Simulation summary

1. orthorhombic Y-Fe-Ga compound YFe6Ga6 (Immm, no. 71): r²SCAN formation energy -0.28 eV/atom